Computed values

r²SCAN run on Au2Sb (11-20) (P63/mmc), film thickness 10.4 Å (remark: doubtful) finished: density of states N(E) averaged over approximately EF ± 0.2 eV = 0.524 states/eV per atom
HISS+SOC run on Pt2CuGa (I4/mmm) finished: density of states N(E) averaged over approximately EF ± 0.2 eV = 0.194 states/eV per atom, average Fermi velocity = 12.30 10⁵ m/s
WC run on TiPdP, (001) film, about 11 Å thick (on the ordered crystal's own axes), with V for the outermost Ti finished: density of states N(E) averaged over approximately EF ± 0.2 eV = 0.789 states/eV per atom, spin polarisation of the electronic states near the Fermi level = 4.52 %, largest local spin magnetic moment μ_spin = 1.967 μ_B
GGA-PBEsol run on SrPdZnSn2 (100) (P4/nmm), film thickness 6.8 Å (remark: doubtful) finished: density of states N(E) averaged over approximately EF ± 0.2 eV = 0.645 states/eV per atom
HSE12s run on Heusler NbCo2Al (110), film thickness 6.3 Å finished: density of states N(E) averaged over approximately EF ± 0.2 eV = 0.537 states/eV per atom, spin polarisation of the electronic states near the Fermi level = 28.78 %, largest local spin magnetic moment μ_spin = 1.832 μ_B
SOGGA run on LaNiRuGe2 (I-4m2) finished: density of states N(E) averaged over approximately EF ± 0.2 eV = 0.590 states/eV per atom
GGA-PBEsol run on V4Cr (10-11) (R-3m), film thickness 3.4 Å finished: density of states N(E) averaged over approximately EF ± 0.2 eV = 1.318 states/eV per atom
BEEF-vdW run on Au6Cu5 (001) (Immm), film thickness 17.8 Å finished: density of states N(E) averaged over approximately EF ± 0.2 eV = 0.286 states/eV per atom